DFT results

## amorphous In-Zn oxide (In:Zn = 2:1), O atom (bonded to 1 In and 3 Zn; 3.62 Å from the defect) at an O vacancy (charge 0; the missing O was bonded to 3 In and 1 Zn; nearest metals In at 1.7 Å, In at 2.2 Å, Zn at 2.3 Å, In at 2.7 Å and Zn at 3.4 Å)
LAK on r²SCAN geometries results
remark: such values missed their lab check; a learned potential made the glass; it may ionize in a larger cell
¹⁷O quadrupole coupling constant (C_Q): 1.39 MHz

## amorphous In-Ga-Zn oxide (In:Ga:Zn = 3:2:1), O atom (bonded to 2 In and 1 Ga; 3.67 Å from the defect) at interstitial H (charge -1; as H on metal; nearest metals In at 1.8 Å, Ga at 2.0 Å, Zn at 2.0 Å, Ga at 2.8 Å and Ga at 3.1 Å)
HSE06 on r²SCAN geometries results
remark: such values missed their lab check; a learned potential made the glass; usually not the lowest form at this charge
¹⁷O quadrupole coupling constant (C_Q): 4.81 MHz

## amorphous In-Zn-O with In:Zn = 1:2, O atom (bonded to 1 In and 3 Zn; 3.10 Å from the defect) at an O vacancy (charge 0; the missing O was bonded to 3 Zn; nearest metals Zn at 1.5 Å, Zn at 1.7 Å, Zn at 1.7 Å, Zn at 2.9 Å and Zn at 3.2 Å)
HSE06 on r²SCAN geometries results
remark: such values missed their lab check; a learned potential made the glass; the sign means little, as η is near 1
¹⁷O quadrupole coupling constant (C_Q): 2.21 MHz

## amorphous Ga-Zn-O with Ga:Zn = 1:2, O atom (bonded to 2 Ga and 1 Zn at 1.85 to 1.90 Å), sample 4, generated by quenching, no defect introduced
r²SCAN with semicore states results
remark: such values missed their lab check; a learned potential made the glass
¹⁷O quadrupole coupling constant (C_Q): 5.76 MHz

## amorphous In-Zn-O with In:Zn = 1:5, O atom (bonded to 4 Zn; 3.53 Å from the defect) at an O vacancy (charge 0; the missing O was bonded to 4 Zn; nearest metals Zn at 1.7 Å, Zn at 1.7 Å, Zn at 1.8 Å, Zn at 2.4 Å and Zn at 3.2 Å)
HSE06 on r²SCAN geometries results
remark: such values missed their lab check; a learned potential made the glass
¹⁷O quadrupole coupling constant (C_Q): -3.32 MHz

## amorphous In-Ga-Zn oxide (In:Ga:Zn = 3:1:1), O atom (bonded to 2 In, 1 Ga and 1 Zn; 3.54 Å from the defect) at an O vacancy (charge +2; the missing O was bonded to 2 In and 2 Zn; nearest metals Zn at 2.1 Å, In at 2.2 Å, In at 2.4 Å, Zn at 3.1 Å and In at 3.8 Å)
r2SCAN results
remark: such values missed their lab check; a learned potential made the glass
¹⁷O quadrupole coupling constant (C_Q): 1.16 MHz
quadrupolar asymmetry parameter η$_Q$: 0.67

## amorphous In-Ga-O with In:Ga = 1:5, O atom (bonded to 2 Ga at 1.77 to 1.79 Å), sample 6, generated by quenching, no defect introduced
r²SCAN with semicore states results
remark: such values missed their lab check; a learned potential made the glass
¹⁷O quadrupole coupling constant (C_Q): -4.52 MHz

## non-crystalline In–Ga–Zn oxide with [In]:[Ga]:[Zn] = 2:1:3, O atom (bonded to 2 Ga and 1 Zn; 3.94 Å from the defect) at an O vacancy holding one H (charge -1; as H on metal; the missing O was bonded to 2 In and 2 Zn; nearest metals Zn at 1.5 Å, In at 1.7 Å, Zn at 2.1 Å, In at 2.5 Å and In at 3.5 Å)
r2SCAN results
remark: such values missed their lab check; a learned potential made the glass; it may ionize in a larger cell; metals trap two of the electrons, and in HSE06 such forms are almost never as stable as charge +1
¹⁷O quadrupole coupling constant (C_Q): 5.35 MHz
quadrupolar asymmetry parameter η$_Q$: 0.34